complex of one oxygen vacancy and 2 hydrogen atoms near the a-SiO<sub>2</sub>/a-InGaZnO<sub>4</sub> interface, at a depth of 2.2 Å in amorphous InGaZnO<sub>4</sub> from interface 1 by HSE06 (remark: one site in one model; a lower structure may be missing; the passivant doesn't stay bonded at the defect; binding against interstitial H probably comes from the glass's unlike sites, not an attraction; includes a wider rearrangement of the stack; an unsure charge correction; not checked against measurements) → binding energy (positive if bound) relative to 2 separate atoms of interstitial H 6.0 Å into the amorphous InGaZnO4 (Fermi level at mid-gap of amorphous InGaZnO4) 0.37 eV